Calculated properties

tetragonal AlTa (I4_1/amd, no. 141), (110) surface, 11.1 Å thick
functional: HSE03
theoretical band-gap energy: 0.00 eV
observed: bulk AlTa (phase not stated): band gap 0 eV (metallic, no gap)

VMoRu (P4/nmm), (110) surface, 8.5 Å film
functional: hybrid DFT (HSE06)
theoretical band-gap energy: 0.00 eV

monoclinic GePb2Se3 (C2/m, no. 12)
functional: hybrid DFT (HSE06)
theoretical band-gap energy: 0.39 eV

monoclinic AlGa3InP5 (Cm, no. 8)
functional: optB88-vdW
theoretical band-gap energy: 1.55 eV

K2NaCrF6 (Fm-3m), (110) surface, 11.7 Å film
functional: PBEsol+DMFT
theoretical band-gap energy: 3.15 eV

orthorhombic Se4SnZr (Imm2, no. 44), nanosheet, 1-layer
functional: vdW-DF2
theoretical band-gap energy: 0.92 eV

monoclinic Ga3In3SSe5 (Cm, no. 8)
functional: mBEEF
theoretical band-gap energy: 1.29 eV

Rb2TaF2Br4 (C2/m)
functional: DFT-PBEsol
theoretical band-gap energy: 0.00 eV

tetragonal Al16Hf3Ir2Ti (I4mm, no. 107)
functional: r²SCAN+D3(BJ)-ATM
theoretical band-gap energy: 0.00 eV

BaGeNi, (001)-oriented film, ~8 Å thick, indexed on the ordered crystal's axes
functional: WC
theoretical band-gap energy: 0.00 eV

orthorhombic AuSe3ThTl (Cmcm, no. 63)
functional: PBE0
theoretical band-gap energy: 2.73 eV

SnGe2 (I41/amd), (001) surface, 9.0 Å film, hydrogen-capped
functional: HISS
theoretical band-gap energy: 1.35 eV

rhombohedral CdInPS (R3m, no. 160), (11-20) surface, 6.2 Å thick
functional: hybrid DFT (HSE06)
theoretical band-gap energy: 2.22 eV

MnP-type IrSi (Pnma), (110) surface, 5.6 Å film
functional: r²SCAN+D3(BJ)
theoretical band-gap energy: 0.00 eV

trigonal LiRhSe2 (P-3m1, no. 164), (10-10) surface, 9.8 Å thick
functional: N12
theoretical band-gap energy: 0.00 eV

hexagonal GeNi6Zn2 (P-62m, no. 189), (10-10) surface, 11.7 Å thick
functional: DFT-PBEsol
theoretical band-gap energy: 0.00 eV

Mo4TeS7 (R3m)
functional: hybrid DFT (HSE06)
theoretical band-gap energy: 1.47 eV

orthorhombic CoPdSi2Zr (F222, no. 22)
functional: MS-B86bl
theoretical band-gap energy: 0.00 eV

AlCo2Mn, (110)-oriented film, ca. 10 Å thick, outermost aluminum exchanged for zinc
functional: hybrid DFT (HSE06)
theoretical band-gap energy: 0.00 eV

Ag5InSr, (100)-oriented film, ≈7-Å-thick layer
functional: hybrid DFT (HSE06)
theoretical band-gap energy: 0.00 eV

rhombohedral Sc2Te3 (R-3, no. 148)
functional: hybrid DFT (HSE06)
theoretical band-gap energy: 1.00 eV

rhombohedral C4HfMoZr2 (R3m, no. 160), (11-20) surface, 4.8 Å thick
functional: N12
theoretical band-gap energy: 0.00 eV

monoclinic BiO4Sc (P2/c, no. 13)
functional: HISS
theoretical band-gap energy: 3.59 eV

orthorhombic CoHfNiZr (Amm2, no. 38), (110) surface, 3.8 Å thick
functional: hybrid DFT (HSE06)
theoretical band-gap energy: 0.00 eV